L12 TiRh₃, Lu dopant on a Ti site (Lu_Ti), doped with 25% lutetium / HSE12s / DOS within ~0.4 eV of EF: 0.602 states/eV per atom